DFT results

[MACE-MPA-0 (machine-learned potential)] MoPt2Au2 (space group No. 164), uniaxial strain ε = -1% along [1-100]: energy relative to the unstrained cell = 0.793 meV/atom, uniaxial stress, positive in tension = -1.541 GPa
[DFT-HSE06] Nb2AgC (space group No. 194): formation energy = -0.33 eV per atom
[DFT-PBEsol] Ba2ZnF6 (space group No. 164), uniaxial strain ε = -1.5% along [0001]: lowest optical phonon at the zone centre (negative if imaginary) = -72.06 cm⁻¹, mean electronic relative permittivity = 2.778, long-wavelength refractive index (mean over directions) = 1.667, birefringence (extraordinary less ordinary index) = 0.000
[r2SCANh+SOC] Cd3Pb2STe4 (space group R3m): calculated band gap = 0.89 eV